Simulation summary

Within DFT (PBEsol), CuHg2GaTeS3 (#1) is found to have a formation energy per atom of -0.33 eV atom⁻¹.
ScPO4 (scandium phosphate) (#65) was studied in DFT (r2SCAN), where its formation energy per atom equals -2.63 eV atom⁻¹.
TiMo2Ir (#216) was studied in DFT-LDA, where its formation energy per atom equals -0.32 eV atom⁻¹.
Within DFT (r2SCAN), Ca3La3Al2GaSi3 (#5) is found to have a formation energy per atom of -0.62 eV atom⁻¹.
Within RPA@r2SCAN, CsGeP (P3m1) is found to have a formation energy per atom of -0.29 eV atom⁻¹.
InGa2AlAs4 (#25) was studied in PET-MAD-S 1.6 (machine-learned potential), where its formation energy per atom equals -0.46 eV atom⁻¹.
Within hybrid DFT (HSE06), AuBiO4 (#82) is found to have a formation energy per atom of -0.20 eV atom⁻¹.
Within DFT (PBEsol), NaSiH (#11) is found to have a formation energy per atom of -0.07 eV atom⁻¹.